Simulation summary

compound	system	method	remark	result
Ge occupying the Si site at the SiO2/Si(111) boundary, graded model	1.95 x 10^14 cm^-2	DFT-HSE06	energies inside the oxide are probably several eV too high; an idealized interface; this method failed its lab check	energy relative to the main interface site (in place of Si, in the interior of Si) 0.03 eV; energy relative to the main interface site (in place of Si, in the third atomic layer of Si) 0.00 eV; energy relative to the main interface site (in place of Si, in the interior of SiO2) 3.81 eV
RuAl(110) (Pm-3m) on TbN(100) (Fm-3m)	-	r²SCAN+rVV10	-	shortest distance across 2.03 Å; interface dipole 1.82 eV
wurtzite-structured AlN(11−20) with an In(101) overlayer	-	r²SCAN+rVV10 with HSE06 band edges	-	electron barrier 2.62 eV
PbTiO3/LaGaO3 heterojunction, pseudomorphic on LaGaO3(001)	-	a dielectric-dependent hybrid+SOC	this method failed a lab check: barrier for electrons	electron barrier from the first layer into the second 2.230 eV
orthorhombic perovskite-structured LaScO3(100) with a Ni(111) overlayer	-	r²SCAN+rVV10 with HSE06 band edges	-	electron barrier 2.74 eV
TaNi2(110) (I4/mmm) on BaO2(001) (I4/mmm)	-	r²SCAN+rVV10	this method failed a lab check: work of separation	work of separation 4.47 J/m²
R-3m Sr2NI(0001) on Fdd2 Ba3P4(010)	-	r²SCAN+rVV10	-	work of separation 0.28 J/m²; shortest distance across 3.32 Å; interface dipole 0.70 eV
Mg0.0625Zn0.9375O/Mg0.1875Zn0.8125O on ZnO(0001)	-	HSE06+SOC	this method failed a lab check: barrier for holes	hole barrier from the first layer into the second 0.091 eV